c-[C(CH3)(O)CHCCHCH]* + O* → c-[C(CH3)(O)CHCCCH]* + OH* on Rh(100) by RPBE//rev-vdW-DF2 (remark: not checked against measurements) -> reaction energy at infinite separation of the adsorbed species 0.00 eV